DFT results

FeCoNiAl (space group P4mm) by PBE -> net moment 1.10 μB/atom